- Cd2Mg2S3Se (R3m): SCAN+rVV10 average electron effective mass 0.21 m_e
- CoMn2Ni3 (P3m1, #156): PBEsol average volume per atom 10.4 Å³/atom
- CaO3Pd (P6322, #182): PBEsol static ε_r 10.7
- Pb2SSb2Te4 (R3m, #160): rVV10 lowest optical phonon frequency at Γ (imaginary shown as negative) 19.00 cm-1